Calculated properties

Formula  Space group  Functional  Frequency of the lowest Γ-point optical mode (negative values denote imaginary frequencies) [1/cm]
AsAl2BN4  Cm  PBE+D3(BJ)  96.57